HSE03 gives vanadium substituting for Ga in hexagonal GaN (1 of 24 replaced) (remark: doubtful) a calculated largest gap near E_F of 2.014 eV. Experiment gives undoped GaN (hexagonal, P63mc) a band gap of 3.4 eV.
GW (G0W0 from r2SCAN) gives Au substituting for Ni in Ni2VPO7 [Cm] (1 in 6) a calculated largest gap near E_F of 1.880 eV and a calculated E_gap (HOMO-LUMO) of 1.880 eV.